Relaxed structures from a DFT study of C on O's site next to Zr on Hf's site in HfO2 (P21/c); on the O site with 3 Hf at a mean 2.08 Å

They can include metastable forms, forms that only their symmetry keeps from distorting, and reference structures, such as a clean host or a free molecule. Many lattices were held, and may come from another functional. Learned potentials proposed many of the starting structures, and made any amorphous part.

A supercell with the defect (1 C, 47 Hf, 95 O and 1 Zr atoms, charge +3, net moment 1 μB), relaxed in HSE06:
144
Lattice="-4.2489 10.3633 -5.2169 4.2489 10.3633 5.2169 11.0918 -5.1816 -5.2374" pbc="T T T"
Zr 7.644 5.26 -8.921
O 6.194 6.475 -7.88
O 6.659 3.857 -7.717
O 6.614 9.023 -7.742
C 8.965 6.905 -7.358
O 8.458 0.884 -7.054
O 3.35 6.045 -7.026
O 8.433 11.072 -6.957
Hf 5.053 10.179 -6.775
Hf 5.017 4.926 -6.736
O 9.136 8.085 -6.629
Hf 7.298 2.377 -6.293
Hf 2.186 7.577 -6.316
Hf 7.037 7.58 -6.272
O 9.064 -1.732 -6.036
O 3.886 3.434 -6.015
O 8.979 3.579 -6.029
O 3.931 8.632 -6.03
O -1.218 8.68 -5.98
O 5.737 1.241 -5.351
O 10.84 1.258 -5.356
O 10.87 11.619 -5.368
O 5.654 6.403 -5.3
O 10.871 6.399 -5.325
O 0.61 6.47 -5.334
O 5.73 11.605 -5.342
O 0.604 11.655 -5.316
O 6.195 3.913 -5.112
O 1.105 9.131 -5.11
O 6.215 9.092 -5.12
O 8.052 6.849 -4.578
O 8.06 1.726 -4.449
O 2.908 6.917 -4.399
O 2.938 12.091 -4.433
O 8.025 12.084 -4.436
Hf 9.775 -2.353 -4.156
Hf 9.721 13.128 -4.173
Hf 4.632 2.792 -4.13
Hf 9.769 2.819 -4.148
Hf 9.784 7.878 -4.121
Hf -0.461 7.994 -4.139
Hf 4.606 7.982 -4.099
Hf -0.326 13.237 -4.095
Hf 4.664 13.169 -4.142
Hf 6.863 0.218 -3.72
Hf 12.008 0.208 -3.724
Hf 1.751 5.406 -3.707
Hf 6.86 5.372 -3.685
Hf 12.015 5.379 -3.696
Hf 1.792 10.591 -3.703
Hf 6.869 10.57 -3.701
Hf 11.953 10.579 -3.727
Hf 6.872 15.759 -3.711
O 8.596 9.438 -3.54
O -2.183 12.252 -3.492
O 8.59 -0.861 -3.447
O 3.443 4.279 -3.374
O 8.581 4.303 -3.406
O 3.481 9.499 -3.405
O -1.66 9.576 -3.364
O 3.5 14.688 -3.424
O 8.605 14.667 -3.429
O 10.406 11.701 -2.751
O 5.299 1.337 -2.726
O 10.442 1.347 -2.739
O 0.191 6.521 -2.728
O 5.285 6.498 -2.702
O 10.434 6.515 -2.73
O 0.295 11.717 -2.716
O 5.307 11.69 -2.725
O 5.317 16.892 -2.735
O 5.789 -1.32 -2.509
O 0.636 3.865 -2.541
O 5.776 3.852 -2.502
O 10.902 3.855 -2.518
O 0.666 9.026 -2.494
O 5.789 9.019 -2.511
O 10.903 9.012 -2.531
O 0.733 14.223 -2.518
O 5.797 14.206 -2.511
O 7.645 6.096 -1.863
O 7.61 0.884 -1.839
O 2.471 6.002 -1.769
O 12.749 6.044 -1.811
O 2.521 11.222 -1.783
O 7.626 11.217 -1.846
O 2.521 16.442 -1.822
O 2.461 0.881 -1.721
Hf 9.339 10.138 -1.564
Hf -0.835 15.398 -1.619
Hf 4.214 -0.19 -1.521
Hf -0.927 5.008 -1.544
Hf 4.201 4.955 -1.512
Hf 9.333 4.959 -1.531
Hf -0.793 10.122 -1.503
Hf 4.231 10.148 -1.516
Hf 4.242 15.343 -1.541
Hf 1.271 2.469 -1.21
Hf 6.449 2.384 -1.1
Hf 11.542 2.36 -1.108
Hf 1.339 7.544 -1.07
Hf 6.445 7.563 -1.095
Hf 11.573 7.559 -1.084
Hf 1.352 12.729 -1.084
Hf 6.424 12.717 -1.094
Hf 1.355 17.924 -1.078
O 13.288 3.41 -0.871
O 8.157 3.473 -0.807
O 3.062 8.616 -0.81
O 8.167 8.657 -0.823
O 3.027 13.852 -0.813
O 3.018 3.366 -0.717
O -0.04 1.282 -0.065
O 4.878 6.445 -0.102
O 10.016 6.435 -0.121
O 4.861 11.628 -0.112
O 0.048 14.271 0.049
O 0.283 3.924 0.102
O 10.483 3.908 0.089
O 5.383 3.954 0.09
O 0.258 9.092 0.111
O 5.362 9.119 0.115
O 10.485 9.101 0.087
O 5.348 14.306 0.091
O 0.199 19.464 0.109
O 7.208 6.914 0.775
O 12.351 6.879 0.785
O 2.042 12.118 0.813
O 7.168 12.069 0.806
O 2.051 17.298 0.824
O 2.03 6.962 0.854
Hf 3.765 13.186 1.049
Hf 3.796 7.988 1.07
Hf 8.912 8.008 1.07
Hf 6.061 5.426 1.509
Hf 6.004 10.57 1.537
O 2.74 4.472 1.695
O 2.654 9.528 1.796
O 7.718 9.498 1.829
O 2.579 14.694 1.786
O 4.447 6.512 2.514
O 4.427 11.718 2.487
O 4.925 9.023 2.728
Hf 3.364 10.141 3.676
